HSE06 ΔSCF on r²SCAN+rVV10 geometries predicts that a surface Ga atom (bonded to 3 O, and to N of the adsorbate; level with the adsorbate-free surface's top heavy atom) beside intact adsorbed SiMe3(NMe2) on pristine (010) facet of β-phase Ga2O3 (surface coverage 0.73 nm⁻²) (remark: its lab check passed, but had no case like this; the surface is metastable, as it has a lower form) has a core-level Ga 2p3/2 binding-energy shift (relative to the substrate's own line) of -0.19 eV.